Calculated properties

## RhSi [Pnma, #62], interstitial Ge atom
r²SCAN results
remark: not checked against measurements; it pushes an atom of Si off its site
heat of solution of Ge from bulk germanium: 2.83 eV

## Ru(0001)-(2×2) with 0.25 ML of O in hcp sites, Br atom (in Br3Ti; bonded to Ti, and to 3 Ru of the surface) of reacted TiBr4 (split into Br3Ti (on O and Ru) and Br (on Ru)), coverage 0.99 per nm²
PBEsol ΔSCF on r²SCAN+rVV10 geometries results
remark: its lab check passed, but had no case like this; other products may be lower
BE(Br 3d5/2) relative to the Fermi edge with single-line experimental calibration: 69.50 eV

## 4H-SiC, substitutional Ag on the Si site, 4H polytype, charge -2, spin 1/2, on the hexagonal site of Si, about C1 symmetry, nucleus: Si with 4 C at 1.84 to 1.90 Å, 1.84 Å from the atom with the most spin
HSE06 results
integrated spin magnetization in the atom's Voronoi volume: 0.015 electrons
Ns↑ − Ns↓ in the atom's PAW sphere: -0.002 electrons
integrated p spin density inside the atomic PAW sphere: -0.003 electrons
atomic d spin population ρd (PAW sphere): 0.011 electrons

## interstitially incorporated Ge in amorphous Ta39Al14N47, relaxed from the largest voids, mean over sites
RPBE on r²SCAN geometries results
remark: the same calculation in r2SCAN missed its lab check; a learned potential made the glass; other atoms move most in some hops; some hops don't start from their lowest state; single hops understate the barrier to diffusion
minimum single-hop barrier: 0.90 eV
E_sol at the saddle point of the easiest hop, referenced to bulk Ge: 3.15 eV

## β-Si3N4, complex of substitutional C on the Si site and substitutional Ge on the Si site, charge +1, spin 1/2, about C1 symmetry, nucleus: N with 2 Si at 1.72 to 1.73 Å, with the most spin
PBEsol on HSE06 geometries results
isotropic part of the nitrogen-14 hyperfine tensor: 17.2 MHz
¹⁴N anisotropic hyperfine constant b (A∥ = a + 2b): 30.9 MHz
¹⁴N quadrupole coupling constant e²qQ/h: 4.06 MHz
integrated spin magnetization in the atom's Voronoi volume: 0.651 electrons

## aqueous conversion of [Pd(C2H6NO)(H2O)2]⁺ (square planar, singlet, ligand bound by 1 alcohol O and 1 amine N) to [Pd(C2H7NO)(OH)(H2O)2]⁺ (square planar, singlet, ligand bound by 1 amine N, protonated at alcohol O), balanced by liquid water; ligand, in any protonation state: ethanolamine
LC-ωPBE-D3(BJ)/SMD//B3LYP-D4 with no outer waters results
remark: not checked against measurements
standard ΔG at 25 °C: 16.7 kJ/mol

## zinc-blende CdS [F-43m, #216], substitutional Se on the S site
r²SCAN with HSE06 band edges results
stable dopant charge state q (the only one): 0.00 e

## amorphous Ga-Zn-O with Ga:Zn = 2:1, Ga atom (neighbours O at 1.80, 1.86 and 1.92 Å; H at 1.65 Å; nearest metal Zn at 3.06 Å; 1.65 Å from the defect) at an O vacancy holding one H (charge +1; as H on metal; the missing O was bonded to 2 Ga and 1 Zn; nearest metals Zn at 1.9 Å, Ga at 2.0 Å, Ga at 2.5 Å, Ga at 3.1 Å and Ga at 3.2 Å)
LAK on r²SCAN geometries results
remark: such values missed their lab check; a learned potential made the glass
⁷¹Ga quadrupolar coupling constant C_Q: -21.1 MHz
asymmetry parameter η of the electric field gradient tensor: 0.89

## beta-Ga2O3 [C2/m, #12], substitutional K on the Ga site, octahedral Ga site, charge -2, no free-carrier scattering, 1e20 defects/cm³
r²SCAN + T-matrix and Boltzmann transport results
remark: this method missed its lab check on dopants that give free carriers; the defect's scattering is probably a little low
average phonon-defect scattering rate at 1.5 THz: 4.6 ns⁻¹
average phonon-defect scattering rate at 2 THz: 22 ns⁻¹
average phonon-defect scattering rate at 3 THz: 110 ns⁻¹
average phonon-defect scattering rate at 4 THz: 110 ns⁻¹
average phonon-defect scattering rate at 6 THz: 88 ns⁻¹

## an As vacancy near the interface of Al2O3 on In-terminated InAs(001), 2.0 Å into the InAs from interface 1, the upper cation-terminated (001) face of InAs against Al2O3, at a site bonded to 4 In
r²SCAN results
remark: one site in one model; one charge is only metastable; includes a wider rearrangement of the stack; the defect moves or rebonds away from this site; not converged with the cell's size; the same calculation in HSE06 missed its lab check
Et − Ev (-1/-3), InAs: 1.24 eV

## transition state of the gas-phase oxidative addition Rh(Me-amd)(CO)2 + CH3OH → RhH(Me-amd)(CH3O)(CO)2, singlet path; Me-amd: N,N'-dimethylacetamidinate
ωB97X-D3(BJ) results
interatomic distance R(O-H) of the cleaving bond: 1.45 Å
Mayer bond order (MBO) of the O–H bond being broken: 0.30
forming Rh–O bond length: 2.09 Å
Mayer bond order of the developing rhodium–oxygen bond: 0.48
forming Rh–H bond length: 1.58 Å
Mayer bond order of the developing rhodium–hydrogen bond: 0.64

## gas-phase metathesis of YCl3 with SiH3N(CH3)2 to form Y(N(CH3)2)Cl2 and SiH3Cl
collision-limit rate theory on PBE0-D3(BJ)//ωB97X-D3(BJ) results
remark: not checked against measurements; no saddle was found, and the real rate may be far lower; the pair may be trapped as a complex
log10 of an upper limit on the rate constant (cm³ molecule⁻¹ s⁻¹) at 100 °C in the high-pressure limit: -18.6
log10 of an upper limit on the rate constant (cm³ molecule⁻¹ s⁻¹) at 200 °C in the high-pressure limit: -16.8
log10 of an upper limit on the rate constant (cm³ molecule⁻¹ s⁻¹) at 300 °C in the high-pressure limit: -15.6
log10 of an upper limit on the rate constant (cm³ molecule⁻¹ s⁻¹) at 400 °C in the high-pressure limit: -14.7

## amorphous In-Zn-O with In:Zn = 5:1, Zn atom (bonded to 4 O; 3.83 Å from the defect) at an O vacancy (charge 0; the missing O was bonded to 3 In; nearest metals In at 1.7 Å, In at 1.8 Å, In at 2.1 Å, In at 3.5 Å and In at 3.8 Å)
LAK on r²SCAN geometries results
remark: such values missed their lab check; a learned potential made the glass; it may ionize in a larger cell; the sign means little, as η is near 1
QCC C_Q for Zn-67: 16.1 MHz

## amorphous In-Zn oxide (In:Zn = 1:2), Zn atom (bonded to 4 O; 2.60 Å from the defect) at an O vacancy holding two H (charge 0; as two H on metals; the missing O was bonded to 1 In and 3 Zn; nearest metals Zn at 1.8 Å, In at 1.8 Å, Zn at 2.2 Å, Zn at 2.7 Å and In at 3.2 Å)
r²SCAN results
remark: not checked against measurements; a learned potential made the glass; with the core hole its sign may differ
Zn 1s binding energy shift without final-state effects, relative to the Zn average in the defect-free film: 0.02 eV
initial-state Zn 1s core-level binding energy shift relative to the same atom in the defect-free structure: -0.13 eV

## gaseous FeI(CO)3, name: tricarbonyliodoiron
binary-encounter-Bethe (BEB) theory on G0W0 levels//ωB97X-D3(BJ) results
remark: not checked against measurements; a ground state's spin is unsure
peak value of the total electron ionisation cross-section Q_ion: 17.7 Å²
electron kinetic energy at the ionisation cross-section peak (E_peak): 85 eV

## aqueous-phase Si–O bond cleavage by H2O in a Si(CH3)(OH)2-OH cluster model of low-k organosilicate glass, 3 further explicit waters, in pure water, associative path
r²SCAN-D4/SMD//B3LYP-D4 results
remark: this method missed its lab check; in ωB97M-V/SMD it lies below a neighboring minimum, so is no barrier from that side
relative Gibbs free energy of TS1 (Si-O bond forming and 2 H transfers, 25 °C, separated reactants set to zero): 94.2 kJ/mol
G(TS2) − ΣG(isolated reactants) for Si–O bond breaking with 2 H transfers at 25 °C: 94.1 kJ/mol

## solid Fe(C12H28N2)Cl2 (C12H28N2 has SMILES CN(CCN(C)C(C)(C)C)C(C)(C)C), molecular crystal, space group C2/c, 2 formula units per primitive cell
rev-vdW-DF2 results
volumetric mass density: 1.335 g/cm^3
lattice constant along the unique axis: 7.052 Å

## AuAl2 [Fm-3m, #225], vacancy-assisted Bi migration, on Al's site, paired with a vacancy of Al
optB86b-vdW on r²SCAN geometries results
remark: not checked against measurements
solute–vacancy binding energy (positive = attractive): 0.66 eV

## α-Al2O3 [R-3c, #167], substitutional Pd on the Al site, charge -2, spin 1/2, about C1 symmetry, nucleus: O with 3 Al at 1.78 to 1.88 Å and 1 Pd at 2.41 Å, 2.41 Å from the atom with the most spin
HSE06 results
isotropic hyperfine interaction with the oxygen-17 nucleus: -12.5 MHz
electron–nuclear dipolar coupling constant T for ¹⁷O (A∥ = A_iso + 2T): -3.68 MHz
¹⁷O quadrupole coupling constant: 3.06 MHz
ηQ: 0.56
integrated spin magnetization in the atom's Voronoi volume: 0.018 electrons
Ns↑ − Ns↓ in the atom's PAW sphere: 0.002 electrons

## amorphous In-Ga-O with In:Ga = 2:1, O atom (bonded to 3 In; 3.88 Å from the defect) at an O vacancy holding one H (charge +1; as H on metal; the missing O was bonded to 4 In; nearest metals In at 2.1 Å, In at 2.1 Å, In at 2.4 Å, In at 2.5 Å and Ga at 3.4 Å)
r²SCAN results
remark: such values missed their lab check; a learned potential made the glass
C_Q(¹⁷O): 4.38 MHz
asymmetry parameter η of the electric field gradient tensor: 0.48

## a-SiO2/a-InGaZnO4 stack (model 2), O atom (bonded to 2 Ga at 1.88 to 1.89 Å, 1 Zn at 2.04 Å and 1 In at 2.21 Å; 2.6 Å from the defect's centre; 2.2 Å into the amorphous InGaZnO4 from the interface) at an O vacancy with added F (charge +1; 4.0 Å into the amorphous InGaZnO4 from the interface) in a stack
r²SCAN ΔSCF on HSE06 geometries results
remark: atoms' shifts narrowly missed their lab check; one small model of the interface; includes a wider rearrangement of the stack; atoms move off their sites
O 1s chemical shift relative to the same atom in the absence of the defect: 1.00 eV

## amorphous Ga-Zn-O with Ga:Zn = 1:1, Zn atom (bonded to 3 O at 1.88 to 1.93 Å), defect-free, quenched sample 3
LAK on r²SCAN geometries results
remark: such values missed their lab check; a learned potential made the glass
QCC C_Q for Zn-67: 53.8 MHz

## interstitial hydrogen near the interface between SiO2 and Si(110), 4.4 Å into the amorphous SiO2 from interface 1, bonded to 1 O at charge +1, bonded to 1 Si at charge -1
TASK results
remark: one site in one model; shallow levels aren't counted; its rebonding leaves an atom further out short of a bond
stable defect charge state q from VBM to CBM of Si: -1 e

## F impurity at the Σ9 (114)[1-10] symmetric tilt grain boundary in face-centered cubic Cu, one solute atom per 1.08 nm²
PBEsol results
remark: the same calculation in r2SCAN missed its lab check
solute segregation energy to the lowest-energy site from a substitutional site in bulk Cu (negative if bound): -0.46 eV